r²SCAN+rVV10 predicts that monoclinic RbSn4S8 in C2/m, #12 (calculated at 300 K) has a frequency below which heat is carried (50%) of 57 cm-1 and a frequency below which heat is carried (90%) of 139 cm-1.
r²SCAN+rVV10 predicts that rhombohedral AgCrTe2 in R3m, #160 has a rms displacement along one axis at 298 K (Ag) of 0.174 Å, a rms displacement along one axis at 298 K (Cr) of 0.098 Å and a rms displacement along one axis at 298 K (Te) of 0.103 Å.